First-principles data

When the W vacancy on Si-terminated W5Si3-type W5Si3(110) (ideal cut) is calculated with DFT (PBEsol) (remark: not checked against measurements; its lowest form is Si vacancy plus Si on W's site; another, rearranged cut of this plane is lower), the effective formation energy (against the bulk, stoichiometric crystal at 300 °C) is 1.74 eV.